At the r2SCAN level, orthorhombic Zn2Cd2SSeTe2 (space group #42) shows a hole mass (harmonic mean over directions) of 0.249 m_e, a highest zone-centre vibration of the computed cell of 262.4 cm⁻¹ and an energy of mixing from Cd4SSeTe2 and Zn4SSeTe2 in the I-42m structure of 13.27 meV/atom.